Simulation summary

formula  symmetry  method  result
MoFe2Pt5  Pbam  DFT (r2SCAN)  zz component of the Mo electric-field-gradient tensor in its principal axis system 2.82 ×10²¹ V/m²; electric field gradient asymmetry η at the molybdenum nucleus 0.81; absolute value of eQV_zz/h at the molybdenum nucleus 1.50 MHz; highest-frequency Mo NQR line 0.410 MHz; zz component of the Fe electric-field-gradient tensor in its principal axis system 2.84 ×10²¹ V/m²; electric field gradient asymmetry η at the iron nucleus 0.03
In4BaGe2  P4_2/mnm  DFT (r2SCAN)  formation enthalpy -0.23 eV per atom
V2TaO6  P1  r2SCAN+U shifted to the HSE06 gap  calculated blueshift of the absorption onset from the bandgap 0.04 eV; E_onset (direct absorption, α = 10/μm) 2.75 eV; α_dir(589 nm) 0.00 per μm; η_max of an ideal 0.5 μm thick solar cell (direct transitions only) 11.6 %
RhSrO3  Cmcm  DFT (r2SCAN)  unscreened free-electron (Drude) plasma energy 1.62 eV; lowest principal unscreened plasma frequency 0.47 eV; fraction of incident sunlight absorbed by an opaque specimen 74 %; visible light transmission (VLT) through a 10 nm film 57 %; hyperbolic window width 0.46 eV; mean imaginary part of the interband dielectric function from 800 to 2500 nm 2.2